Q: What does r²SCAN give for W substituting for Mo in Ta4Mo2RuCo (R-3m) (1 in 8)?
A: The substitution energy E_sub is 0.30 eV.

Task: estimate the optB88-vdW result for La2MnAuN (P4/mmm).
Answer: average DOS within approximately ±0.4 eV of the Fermi level 1.008 states/eV per atom, spin polarization near the Fermi level -23.00 % and maximum local spin moment 2.848 Bohr magnetons

Q: What does PET-OMat-S (machine-learned potential) give for a neutral missing Ti atom (v_Ti) in AgCrTiS4 (P2/m) (28 atoms per supercell, pure elements as reference)?
A: The defect formation enthalpy ΔH_f is 5.18 eV.

Q: What does PET-MAD-S 1.6 (machine-learned potential) give for the (101) surface of MgTi2Ga2 (P4/mbm) (film 9.2 angstroms in thickness)?
A: The γ_surf is 1.80 J/m^2.

Q: What does r²SCAN give for a Cs-on-K substitution (Cs_K) (next to 4 F and 2 H) in K2HF (P4/mmm) (1 in every 16 substituted)?
A: The calculated maximum bandgap in the neighbourhood of the Fermi energy is 4.173 eV and the calculated HOMO-LUMO gap is 4.173 eV.

Q: What does r2SCAN+D4 give for a Br-on-S substitution (Br_S) (site 3 of 3) in a sheet of N2S3Cl2 (1 in every 15 substituted)?
A: The calculated maximum bandgap in the neighbourhood of the Fermi energy is 0.977 eV and the calculated HOMO-LUMO gap is 0.977 eV.

Task: estimate the GGA-PBEsol result for Ga substituting for Mg in Ca2MgAg4Al3 (P-4m2) (1 in 4) (remark: doubtful).
Answer: substitution energy E_sub -0.09 eV

Q: What does GGA-PBEsol give for fcc Ti?
A: The average DOS within approximately ±0.4 eV of the Fermi level is 1.632 states/eV per atom.

Q: What does r²SCAN give for CaCdCu4O6 (Pmm2)?
A: The atomic volume is 12.0 Å³/atom.

Task: estimate the DD-r2SCANH result for a Mg-on-Cu substitution (Mg_Cu) in Na5CuO2S (P4/mmm) (1 in every 4 substituted).
Answer: calculated maximum bandgap in the neighbourhood of the Fermi energy 2.048 eV, calculated HOMO-LUMO gap 1.389 eV, net magnetic moment of the simulation cell (spin only) 1 Bohr magnetons and maximum local spin moment 0.061 Bohr magnetons

Task: estimate the LDA result for Mn2ZnAl (P4/mmm).
Answer: magnetic moment 1.28 μB per atom

Task: estimate the PET-OMat-S (machine-learned potential) result for Ti2TaSi6 (C222).
Answer: ΔE_f -0.51 eV atom⁻¹

Task: estimate the r²SCAN result for YCu2As2 (P-3m1).
Answer: atomic volume 18.6 Å³/atom

Task: estimate the r2SCAN+D3(BJ)-ATM result for AgP3O8 (C2/m) (remark: doubtful: it relaxed to a cell whose proportions differ from the given one's by over 8%).
Answer: orientationally averaged effective hole mass (harmonic average) 7.173 m_0

Task: estimate the r²SCAN result for NbRh3 (Pm-3m).
Answer: lattice parameter a 3.869 angstrom, density 11.52 g/cc, average nearest-neighbor distance ⟨d_NN⟩ 2.736 angstrom and average distance d_avg from Nb to the 12 nearest atoms 2.736 angstrom
Experimentally, it has a = 3.865 Å (L1_2).

Task: estimate the PBEsol+DMFT result for Rh2Ni2AsP (P4mm).
Answer: long-time d-shell moment in the paramagnet (maximum over sites) 0.034 Bohr magnetons and max. instantaneous d moment 1.194 Bohr magnetons